DFT results

Formula & System & Functional & Remark & Migration energy at +2% biaxial strain in the (001) plane for the most favorable orientation [eV] & Minimum hopping barrier among orientations at ε = +1% under uniaxial stress σ ∥ [110] [eV] \\
\hline
fluorite calcium fluoride & zinc hopping between interstitial positions, path: the lowest for long-range travel, charge 0 & r2SCAN & an unconfirmed saddle; it may have changed its form; not checked against measurements & 0.923 & 0.989 \\